We ran r2SCAN+rVV10 on an isolated slab with 8 metal-atom layers built from bulk ferroelectric Pca21 Hf0.5Zr0.5O2 in the (011) orientation (polar axis c, Hf and Zr in alternate planes, at +3% biaxial strain, with 1 × (OH⁻ added on the positive face and H⁺ added on the negative face) per 40 Å² cell) (remark: not checked against measurements) and found that its surface energy γ (mean of both faces, relative to the equally strained crystal and free H2O at 0 K) is 1.41 J m-2, its energy relative to the bulk monoclinic (P21/c) phase without strain and free H2O at 0 K is 540.5 meV per cation and its excess energy of the equally strained parent bulk over the zero-strain bulk monoclinic polymorph (P21/c) is 103.9 meV per cation.
When diffusion of the Co_N-V_N complex in TiTaN2 (space group I41/amd) (an ordered alloy) is calculated with HSE06 on r2SCAN geometries (remark: not checked against measurements; a hybrid on so coarse a k-mesh is unreliable in a metal; activation energies built on it missed their lab check), the barrier to long-range 3D migration is 2.24 eV.
We ran DFT (r2SCAN) on tetragonal (P42/nmc) ZrO2 with Al on 3.12% of the cation sites, Gd on 3.12% of the cation sites and compensating vacancies on 1.56% of the O sites (stress-free, one quasi-random Zr30AlGdO63 cell) (remark: the same calculation in r2SCAN+rVV10 missed its lab check) and found that its energy relative to the polar orthorhombic Pca2_1 phase is -4.5 meV per formula unit.
We ran harmonic transition-state theory on r2SCAN+rVV10//rev-vdW-DF2 on the surface reaction CH2CH(ads) + O(ads) → C2H2(ads) + OH(ads) on Cu(111) (remark: the same calculation in rev-vdW-DF2 missed its lab check on barriers) and found that its log10(kf/s⁻¹) at 200 °C, per site at unit coverages is 4.3, its log10(kf/s⁻¹) at 300 °C, per site at unit coverages is 5.8, its log10(kf/s⁻¹) at 400 °C, per site at unit coverages is 6.9 and its lg(k_rev/s⁻¹) at 300 °C, site-normalised, unit coverages is 0.0.
When an N dangling bond (backed by two Si) near the interface of Si3N4 on Si(001) (1.6 Å into the amorphous Si3N4 from interface 1, total charge +1, reaction: N-H + H in a bond of the channel → bare N + H2) is calculated with r2SCAN + transition-state theory with a kT/h prefactor (remark: one path at one site in one model; not checked against measurements), the log10(k_forward [s⁻¹]), ZPE included, at 125 °C is -17.5, the log10(k_forward [s⁻¹]), ZPE included, at 400 °C is -4.9, the base-10 logarithm of the reverse rate constant (s⁻¹) including zero-point energy at 125 °C is -1.8 and the base-10 logarithm of the reverse rate constant (s⁻¹) including zero-point energy at 400 °C is 4.4.
When Mo(C6H6)2 adsorbed on a full inhibitor layer of bis(dimethylamino)dimethylsilane (bound by SiMe2(NMe2)2 + H* → SiC4H12N* + C2H7N; 1.8 per nm²), less one molecule per cell, on a-Al2O3 with a surface OH coverage of 7.2 per nm² (1.11 nm² cell, gas at 10 Pa) is calculated with transition-state theory on rev-vdW-DF2//r2SCAN+rVV10 (remark: not checked against measurements; a structure isn't fully relaxed; one patch of a glass that a learned potential made; the slab has a lower form; with estimated vibrations), the common logarithm of the fraction of sites occupied by the intact molecule at equilibrium at 250 °C, disregarding reactions is -4.6.
When pseudomorphic Pt on monolayer WS2 is calculated with rev-vdW-DF2 (remark: the same calculation in r2SCAN+rVV10 missed its lab check on wetting; the program warned about an electronic state), the monolayer binding energy per adatom, relative to atoms in vacuum, for the first ML (> 0 if bound) is 3.98 eV.
When In_1 on monolayer MoS2 is calculated with HSE06//r2SCAN+rVV10 (remark: the same calculation in r2SCAN+rVV10 missed its lab check on barriers), the lowest hopping diffusion barrier is 0.129 eV.
When HfCp2Cl2 adsorbed on TiN(111), with a full layer of NH in the places of the next N (coverage 1.08 per nm², intact) is calculated with rev-vdW-DF2 (remark: not checked against measurements; an idealized termination), the adsorption energy, defined as E(adsorbate/surface) − E(surface) − E(free adsorbate) is -0.71 eV.
When the reaction CH3CH2CH3* → CH3CH2CH2* + H* on Ru(0001) is calculated with harmonic transition-state theory on r2SCAN+rVV10//rev-vdW-DF2 (remark: the same calculation in rev-vdW-DF2 missed its lab check on barriers), the log10 k_fwd (s⁻¹) at 200 °C is 7.2, the log10 k_fwd (s⁻¹) at 300 °C is 8.1, the log10 k_fwd (s⁻¹) at 400 °C is 8.7, the lg(k_rev/s⁻¹) at 300 °C, site-normalised, unit coverages is 4.6 and the reactive sticking coefficient at 300 °C (log10) is -2.5.
When the reaction O-AlMe(OiPr)* + NH2 → O-Al(OiPr)(CH2)* + NH3 (hydrogen abstraction by a radical; following O-H* + AlMe2(OiPr) → O-AlMe(OiPr)* + CH4; the grafted Al is bonded to one O and one OH of the surface) on α-cristobalite SiO2(101) with a single-silanol density of 4.9 nm⁻² (1.63 nm² cell) is calculated with r2SCAN+rVV10 (remark: charges from the smooth valence density), the Bader atomic charge on the reacting C centre at the saddle point is -0.75 e, the Bader atomic charge on the reacting H centre at the saddle point is 0.23 e and the Bader atomic charge on the reacting N centre at the saddle point is -1.00 e.
When tetragonal Hf0.5Zr0.5O2 (P42/nmc) whose cation sites are 12.5% Y and 6.25% Ce and whose O sites are 3.12% vacant for charge compensation (stress-free, one quasi-random Hf13Zr13Y4Ce2O62 cell) is calculated with DFT (r2SCAN) (remark: the same calculation in r2SCAN+rVV10 missed its lab check; the tetragonal cell is distorted, and is tetragonal only on average; nearer to cubic than to tetragonal), the mean static dielectric constant at fixed strain is 28.7, the minimum principal value of the static relative permittivity tensor at fixed strain is 27.1, the middle principal static relative permittivity at fixed strain is 28.2 and the highest principal static k value at fixed strain is 30.6.
When gaseous AsH2(OSiMe3)⁺ (doublet, cation of: (trimethylsiloxy)arsine) is calculated with ωB97X-D3(BJ), the distance from the arsenic centre to a ligand hydrogen atom is 1.510 Å, the arsenic–oxygen distance is 1.679 Å, the bond angle ∠(H–As–H) is 109 °, the smallest ∠(H–As–O) is 105 ° and the largest H–As–O bond angle is 110 °.
When the H2O/2OH defect from one additional water molecule in reduced-density a-InGaZnO4 (5.53 g/cm³) (at a site beside a void where it rests at charge 0 as two hydroxyls, with O bonded to In at 2.11 Å, In at 2.16 Å, and O bonded to Ga at 1.89 Å, Zn at 2.02 Å, Fermi level at the conduction band minimum, against water vapour) is calculated with DFT (r2SCAN) (remark: a learned potential made the glass; not checked against measurements, and a related check on crystals missed; without dispersion; one site in one model), the formation energy in charge state 0 is -1.67 eV.
When gaseous PdCl (name: palladium monochloride) is calculated with binary-encounter-Bethe (BEB) theory on Hartree-Fock orbitals with an ωB97M-V threshold (remark: not checked against measurements; Hartree-Fock's electronic state may differ from DFT's), the total electron-impact ionization cross section Q_ion(70 eV) is 9.13 Å², the total electron-impact ionization cross section Q_ion(100 eV) is 8.88 Å², the total electron-impact ionization cross section Q_ion(200 eV) is 7.16 Å², the total electron-impact ionization cross section Q_ion(500 eV) is 4.30 Å² and the total electron-impact ionization cross section Q_ion(1000 eV) is 2.63 Å².
When the reaction Ti(CH3)* + H* → Ti* + CH4* on Al-terminated γ-TiAl(110) is calculated with harmonic transition-state theory on optB88-vdW//rev-vdW-DF2 (remark: the same calculation in rev-vdW-DF2 missed its lab check on barriers; the saddle is only one stage's, and another may be higher; DFT didn't follow the whole path), the log10(kf/s⁻¹) at 200 °C, per site at unit coverages is 4.2, the log10(kf/s⁻¹) at 300 °C, per site at unit coverages is 5.9, the log10(kf/s⁻¹) at 400 °C, per site at unit coverages is 7.1 and the lg(k_rev/s⁻¹) at 300 °C, site-normalised, unit coverages is 8.4.